CdSnWO6 in #102, neutral V(Cd) center, supercell size: 36 atoms by r2SCAN+D3(BJ)-ATM -> total magnetic moment per cell 1.998 μB, maximum local spin moment 0.511 μB
Rb2CdZn2S4 (010) in #12, 5.8 Å slab by PBEsol -> electron affinity 3.20 eV
Fe2Pt9Ag in P4/mmm, neutral Ag vacancy, 48-atom cell, from the pure elements by r2SCAN -> E_f 0.86 eV
In3Ga4P5As2 in #160, Si(Ga) center (site 3 of 4), sublattice concentration 1/12 by r2SCAN (remark: doubtful) -> substitution energy 1.58 eV